Crystal; System; Functional; Remark; Hill average of the bulk modulus, K_H [GPa]; Hill-averaged shear modulus [GPa]
ZrO₂ (polar orthorhombic Pca2₁) doped with Be on 3.12% of the cation sublattice and charge-balanced by vacancies on 1.56% of O sites; relaxed lattice parameters and positions (zero stress), one Zr₃₁BeO₆₃ SQS, no configurational averaging; r²SCAN+rVV10; "not checked against measurements; uncertain, as one strain is very soft"; 196; 99
HfO₂ (polar orthorhombic Pca2₁) doped with Gd on 12.5% of the cation sublattice and charge-balanced by vacancies on 3.12% of O sites; relaxed lattice parameters and positions (zero stress), one Hf₂₈Gd₄O₆₂ SQS, no configurational averaging; r2SCAN meta-GGA; not checked against measurements; 203; 92
ZrO₂ (polar orthorhombic Pca2₁) doped with Tm on 12.5% of the cation sublattice and charge-balanced by vacancies on 3.12% of O sites; relaxed lattice parameters and positions (zero stress), one Zr₂₈Tm₄O₆₂ SQS, no configurational averaging; DFT-LDA; "not checked against measurements; the polar phase is strongly distorted"; 220; 88
ZrO₂ (polar orthorhombic, No. 29) doped with Mg and W on 3.12% and 3.12% of the cation sites respectively; relaxed lattice parameters and positions (zero stress), one Zr₃₀MgWO₆₄ SQS, no configurational averaging; DFT (PBEsol); not checked against measurements; 196; 99
Pca2_1 Hf₀.₅Zr₀.₅O₂:(Gd,Ce) with 6.25% Gd and 3.12% Ce on the cation sublattice and 1.56% charge-compensating V_O on the O sublattice; relaxed lattice parameters and positions (zero stress), one Zr₁₅Hf₁₄Gd₂CeO₆₃ SQS, no configurational averaging; r²SCAN+rVV10; not checked against measurements; 211; 102
polar o-phase Hf₀.₅Zr₀.₅O₂ (Pca2_1) doped with La on 6.25% of cation sites, with 1.56% of the O sites vacant for charge compensation and a further 3.12% vacant uncompensated; relaxed lattice parameters and positions (zero stress), one Hf₁₅Zr₁₅La₂O₆₁ SQS, no configurational averaging; DFT (PBEsol); "not checked against measurements; the gap is narrow, which makes responses unsure"; 193; 95
cation-anion co-doped m-HfO₂ (P21/c), Ta on 3.12% of cation sites, N on 1.56% of anion sites; relaxed lattice parameters and positions (zero stress), one Hf₃₁TaO₆₃N SQS, no configurational averaging; r²SCAN+rVV10; not checked against measurements; 198; 105
polar orthorhombic (Pca21) ZrO2 with N on 3.12% of the anion sites and F on 3.12% of the anion sites; fully relaxed Zr₃₂O₆₀N₂F₂ supercell; r²SCAN+rVV10; not checked against measurements; 214; 108
FE-phase HfO₂ (Pca21) with [Al] = 6.25% of cation sites, compensating [V_O] = 1.56% of O sites and the dopants filling consecutive cation c-planes one by one; fully relaxed Hf₃₀Al₂O₆₃ supercell; HSE06 hybrid DFT; not checked against measurements; 191; 101
polar orthorhombic (Pca21) ZrO2 with Bi on 12.5% of the cation sites and compensating vacancies on 3.12% of the O sites; stress-free, one quasi-random Zr28Bi4O62 cell; r2SCAN meta-GGA; "not checked against measurements; uncertain, as one strain is very soft"; 161; 76
ZrO₂ (polar orthorhombic Pca2₁) doped with Sb on 18.8% of the cation sublattice and charge-balanced by vacancies on 4.69% of O sites; relaxed lattice parameters and positions (zero stress), one Zr₂₆Sb₆O₆₁ SQS, no configurational averaging; r²SCAN+rVV10; "not checked against measurements; uncertain, as one strain is very soft"; 162; 81
Nb- and N-doped o-Hf₀.₅Zr₀.₅O₂ (Pca2₁), Nb on 6.25% of cation sites and N on 3.12% of anion sites; relaxed lattice parameters and positions (zero stress), one Hf₁₅Zr₁₅Nb₂O₆₂N₂ SQS, no configurational averaging; HSE06 hybrid DFT; not checked against measurements; 207; 112
Pca2_1 ZrO₂:(Ga,Sc) with 6.25% Ga and 6.25% Sc on the cation sublattice and 3.12% charge-compensating V_O on the O sublattice; relaxed lattice parameters and positions (zero stress), one Zr₂₈Ga₂Sc₂O₆₂ SQS, no configurational averaging; r²SCAN+rVV10; "not checked against measurements; the polar phase is strongly distorted; uncertain, as one strain is very soft"; 190; 82
Ce-doped Pca21 ZrO₂, 12.5% of cation sites, with (010)-layered dopants occupying adjacent cation planes in sequence; fully relaxed Zr₂₈Ce₄O₆₄ supercell; HSE06 hybrid DFT; not checked against measurements; 203; 98
polar o-phase HfO₂ (Pca2_1) doped with Al on 6.25% of cation sites, with 1.56% of the O sites vacant for charge compensation and a further 3.12% vacant uncompensated; relaxed lattice parameters and positions (zero stress), one Hf₃₀Al₂O₆₁ SQS, no configurational averaging; HSE06 hybrid DFT; not checked against measurements; 211; 101
Hf₀.₅Zr₀.₅O₂ (polar orthorhombic, No. 29) doped with Y and Ta on 3.12% and 3.12% of the cation sites respectively; relaxed lattice parameters and positions (zero stress), one Hf₁₅Zr₁₅YTaO₆₄ SQS, no configurational averaging; r2SCAN meta-GGA; not checked against measurements; 208; 110
Pr-doped tetragonal (P42/nmc) ZrO₂ with Pr on 6.25% of cation sites and compensating vacancies on 1.56% of O sites; relaxed lattice parameters and positions (zero stress), one Zr₃₀Pr₂O₆₃ SQS, no configurational averaging; r²SCAN+rVV10; not checked against measurements; 184; 69
polar orthorhombic (Pca21) HfO2 with Y on 12.5% of the cation sites and Ta on 12.5% of the cation sites; stress-free, one quasi-random Hf24Y4Ta4O64 cell; r²SCAN+rVV10; not checked against measurements; 213; 112
Pca2_1 ZrO₂:(La,Ti) with 6.25% La and 3.12% Ti on the cation sublattice and 1.56% charge-compensating V_O on the O sublattice; relaxed lattice parameters and positions (zero stress), one Zr₂₉La₂TiO₆₃ SQS, no configurational averaging; DFT-LDA; not checked against measurements; 207; 95
tetragonal (P42/nmc) Hf0.75Zr0.25O2 with uncompensated vacancies on 1.56% of the O sites; stress-free, one quasi-random Hf24Zr8O63 cell; r²SCAN+rVV10; not checked against measurements; 205; 72
Pca2_1 ZrO₂:(Y,Ga) with 3.12% Y and 3.12% Ga on the cation sublattice and 1.56% charge-compensating V_O on the O sublattice; relaxed lattice parameters and positions (zero stress), one Zr₃₀YGaO₆₃ SQS, no configurational averaging; DFT-LDA; not checked against measurements; 221; 96
Pca2_1 Hf₀.₅Zr₀.₅O₂:Si with 3.12% Si on the cation sublattice and 1.56% uncompensated O vacancies on the O sublattice; relaxed lattice parameters and positions (zero stress), one Zr₁₆Hf₁₅SiO₆₃ SQS, no configurational averaging; HSE06 hybrid DFT; not checked against measurements; 196; 105
monoclinic (P21/c) ZrO2 with La on 6.25% of the cation sites and compensating vacancies on 1.56% of the O sites; stress-free, one quasi-random Zr30La2O63 cell; r²SCAN+rVV10; not checked against measurements; 150; 87
P42/nmc-phase Hf₀.₅Zr₀.₅O₂ with 12.5% Y and 6.25% Ce cation substitution, compensated by vacancies on 3.12% of the O sites; relaxed lattice parameters and positions (zero stress), one Hf₁₃Zr₁₃Y₄Ce₂O₆₂ SQS, no configurational averaging; r²SCAN+rVV10; "not checked against measurements; the tetragonal cell is distorted, and is tetragonal only on average; nearer to cubic than to tetragonal"; 214; 87